When Bi2SnSe5 in P1, #1 is calculated with TM (remark: doubtful: it includes the strain energy of another functional's geometry), the heat of formation is -0.2 eV per atom.